Simulation summary

Calculations on a neutral vacancy on the tellurium sublattice in a sheet of InSiTe3 (30-atom simulation cell) with SCAN+rVV10 (remark: doubtful) yield an electron affinity of 4.3 eV.
Calculations on the (110) facet of YScIn2N4 (space group No. 99) (7.0 Å thick film) with r2SCAN yield an electron affinity of 3.0 eV.
Calculations on the (11-20) facet of Rb3OI (space group No. 194) (15.4 Å thick film) with HSE06 yield an electron affinity of 0.9 eV.
With HSE06, we obtain for an ultrathin sheet of TaMoReSe6 an electron affinity of 4.0 eV.
Calculations on an ultrathin sheet of cobalt(II) hexafluoroantimonate (space group No. 2) (1 layer thick) with HSE06 yield an electron affinity of 5.4 eV.
Calculations on the (100) facet of RbK2H2F (space group No. 139) (7.9 Å thick film) with HLE17 yield an electron affinity of 1.0 eV.
Calculations on the (100) facet of RhAsP (space group No. 4) (16.2 Å thick film) with HSE12 yield an electron affinity of 5.2 eV.
Calculations on the (110) facet of Cs2Zn2STe2 (space group No. 12) (8.2 Å thick film) with HSE06 yield an electron affinity of 1.3 eV.
Calculations on the (11-20) facet of InMnGaF6 (space group No. 149) (10.9 Å thick film) with PBEsol yield an electron affinity of 3.2 eV.
With rev-vdW-DF2, we obtain for the (100) facet of ScNbPt2Sn2 (space group No. 31) (4.4 Å thick film) an electron affinity of 4.3 eV.
With PBEsol, we obtain for the (100) facet of Rb2PdSSe (space group No. 44) (3.7 Å thick film) an electron affinity of 3.3 eV.
With HISS, we obtain for the (11-20) facet of ordered Mg0.2Cd0.8Te (space group No. 160) (4.6 Å thick film) an electron affinity of 3.1 eV.
Calculations on the (110) facet of Al2NP (space group No. 26) (15.1 Å thick film) with PBEsol yield an electron affinity of 3.9 eV.
In experiments on SrTiO3 (Pm-3m), the electron affinity is 3.9 eV. Calculations on the (100) surface of SrTiO3 (space group P21/m) (16.1 Å film) with r2SCAN yield an electron affinity of 1.9 eV.
With PBEsol, we obtain for a sheet of BeSe an electron affinity of 2.7 eV.
With LDA, we obtain for the (11-20) facet of Ga3AlPSb3 (space group No. 156) (4.2 Å thick film) an electron affinity of 3.8 eV.